Simulation summary

amorphous InGaZnO4 of low density (5.24 g/cm³), Ga atom (bonded to 4 O; 3.18 Å from the defect) at interstitial H (charge +1; as a hydroxyl; nearest metals Zn at 2.4 Å, In at 2.6 Å, In at 2.9 Å, In at 3.1 Å and Ga at 3.2 Å) by r²SCAN (remark: not checked against measurements; a learned potential made the glass; without the cell's charged background, about 0.2 eV higher per unit of positive charge; with the core hole its sign may differ) -> initial-state Ga 1s core-level binding energy shift relative to the Ga average in the defect-free film 0.03 eV, initial-state chemical shift of the Ga 1s XPS binding energy from the same atom's defect-free value 0.08 eV